First-principles data

[r2SCAN on HSE06 geometries] ZB InP, P(In)-N(P) pair, charge +1, spin 1/2, about C3v symmetry, nucleus: P with 3 P at 2.26 Å, part of the defect, 3.23 Å from the atom with the most spin (remark: this charge is never the stable one; the isotropic part lacks core polarization): isotropic ³¹P hyperfine coupling constant = 437 MHz, b(³¹P) (A∥ = a + 2b) = 18.9 MHz
[harmonic transition-state theory on rev-vdW-DF2] Al(C2H5)2F(a) → Al(C2H5)F(a) + C2H5(a) at the Al-terminated Ni2Al3(10-11) surface (remark: this method missed its lab check on barriers): log10 of the forward rate coefficient in s⁻¹ at 200 °C = 9.0, log10 of the forward rate coefficient in s⁻¹ at 300 °C = 9.5, log10 of the forward rate coefficient in s⁻¹ at 400 °C = 9.9, log10 of the reverse rate constant in s⁻¹ at 300 °C, per site at unit coverages = 7.1, log10 γ at 300 °C, γ = reaction probability per gas-surface collision = 0.0
[HSE06 band edges on the r2SCAN+rVV10 line-up] shorted capacitor of wurtzite Al0.67Sc0.33N (0001) on Pt(111) and under W-ended WN(0001), 8 cation planes thick, ordered alloy with zigzag chains of the rarer cation, fcc Pt and NiAs-type WN strained to fit the film, abrupt single-domain model, polarized toward the top interface (remark: this method missed its lab check): φBn at the interface where P points from the electrode into the film = 2.15 eV, electron barrier Φe at the interface with positive bound polarization charge = 1.84 eV, p-type Schottky barrier with polarisation pointing away from the interface = 2.00 eV, p-type SBH (polarization into the interface) = 2.31 eV
[r2SCAN ΔSCF on r2SCAN+rVV10 geometries] pristine iridium (111) substrate, Si atom (bonded to 2 C and 2 Cl) of intact adsorbed SiMe2Cl2, coverage 0.98 × 10¹⁴ cm⁻² (remark: not checked against measurements; at best metastable, as a reacted form is lower): core-level Si 2p3/2 binding-energy shift (relative to Si bonded to 2 C and 2 Cl in gaseous SiMe2Cl2, after adding the adsorbate-free surface's work function) = -0.79 eV, initial-state part of the Si 2p3/2 shift (relative to Si bonded to 2 C and 2 Cl in gaseous SiMe2Cl2, after adding the adsorbate-free surface's work function) = 1.03 eV, final-state (screening) part of the Si 2p3/2 shift (relative to Si bonded to 2 C and 2 Cl in gaseous SiMe2Cl2, after adding the adsorbate-free surface's work function) = -1.82 eV
[harmonic transition-state theory on rev-vdW-DF2] HCOOH* → CHOH* + O* on Cp-precovered Rh(111) (1.3 Cp/nm²), periodic surface cell of 1.57 square nanometres (remark: this method missed its lab check on clean surfaces' barriers): log10 of the forward rate coefficient in s⁻¹ at 200 °C = 2.3, log10 of the forward rate coefficient in s⁻¹ at 300 °C = 4.0, log10 of the forward rate coefficient in s⁻¹ at 400 °C = 5.2, log10 of the reverse rate constant in s⁻¹ at 300 °C, per site at unit coverages = 5.7
[HSE06 on r2SCAN geometries] a-In2O3, O atom (bonded to 3 In at 2.03 to 2.07 Å), quenched sample no. 6, free of defects (remark: such values missed their lab check; a learned potential made the glass): ¹⁷O NMR quadrupolar coupling parameter C_Q = 5.74 MHz
[DFT (r2SCAN)] Zr on the Al site at the (112)[1-10] symmetric tilt grain boundary in θ-CuAl2, one solute per 0.83 nm² of boundary area (remark: not checked against measurements): E_seg at the most stable segregation site, relative to a substitutional site in bulk CuAl2 (negative if bound) = -0.30 eV
[DFT (r2SCAN)] amorphous InZnO_x (In/Zn = 1/2), O atom (bonded to 2 In and 2 Zn; 2.85 Å from the defect) at an O vacancy holding one H (charge +1; as H on metal; the missing O was bonded to 5 Zn; nearest metals Zn at 1.9 Å, Zn at 2.0 Å, Zn at 2.1 Å, Zn at 2.4 Å and Zn at 2.5 Å) (remark: such values missed their lab check; a learned potential made the glass): ¹⁷O NMR quadrupolar coupling parameter C_Q = -1.72 MHz, quadrupolar asymmetry parameter ηQ = 0.77